Computed values

When V6Cr3MoAl2 (I4mm) is calculated with hybrid DFT (HSE06), the volume is 13 Å³/atom.